Simulation summary

Crystal & System & Functional & Remark & E$_{vac}$ − E$_{VBM}$ [eV] \\
\hline
PtSSe & nanosheet, bilayer, 180° twist, Se on top of S & DFT-LDA & doubtful & 6.5 \\